* Pb5SnS5Te (space group P3m1), -3% biaxial strain in the (11-20) plane, other dimensions held: optB88-vdW D(E) averaged from about 0.4 eV below to about 0.4 eV above EF 0.088 states/eV per atom
* AlGaNAs (space group Pmc21): DFT (PBEsol) D(E) averaged from about 0.4 eV below to about 0.4 eV above EF 0.036 states/eV per atom, Hill shear modulus 58.94 GPa, VRH Young's modulus 150.7 GPa, ω_max(Γ) of the simulation cell 550.7 cm^-1, νH 0.279, empirical-model Hv 8.900 GPa
* L12 CrPd3 (space group Pm-3m): r2SCAN+rVV10 D(E) averaged from about 0.4 eV below to about 0.4 eV above EF 1.093 states/eV per atom, largest atomic spin magnetic moment 3.536 Bohr magnetons
* Ta4SiC (space group P2/m): r2SCAN meta-GGA D(E) averaged from about 0.4 eV below to about 0.4 eV above EF 0.383 states/eV per atom, ω_max(Γ) of the simulation cell 609.1 cm^-1, ΔE_mix vs. P-3m1 Ta2C and P-3m1 Ta2Si 182.0 meV atom⁻¹